Calculated properties

LaSrSi3 in No. 63; r²SCAN+SOC; electronic density of states near the Fermi level (within about 0.2 eV): 0.501 states/eV per atom
(100) Rh2Mg2Sr surface in No. 127, 11.6 Å film; DFT (LDA); electronic density of states near the Fermi level (within about 0.2 eV): 0.655 states/eV per atom
(100) MoTi4N4 surface in No. 87, 13.2 Å film; HISS; work function: 2.74 eV
tantalum diboride (TaB2) in No. 141, (100) surface, 9.5 Å film; DFT-PBEsol; surface energy per unit area: 2.83 J/m²